Simulation summary

Within r2SCAN+rVV10//rev-vdW-DF2, Ru(CH3C(CH)CHC(CH2)CH3) adsorbed on Ru(10-15) precovered with 13.3 O per nm² (1.35 nm² surface supercell) (remark: the same calculation in rev-vdW-DF2 missed its lab check on clean surfaces; the layer rearranges into a higher form than its reference, and a lower one may exist; the search may have missed a lower arrangement of the layer; it binds differently on the clean surface) is found to have a ΔΔE_ads vs. clean surface (positive = weaker binding) of 3.17 eV.
CH3 adsorbed on Mo(110) already carrying 1.7 C6H6 adsorbates per square nanometre (1.75 nm² surface supercell) was studied in RPBE//rev-vdW-DF2 (remark: the same calculation in rev-vdW-DF2 missed its lab check on clean surfaces; the clean surface's cell may differ in width), where its ΔΔE_ads vs. clean surface (positive = weaker binding) equals 0.20 eV.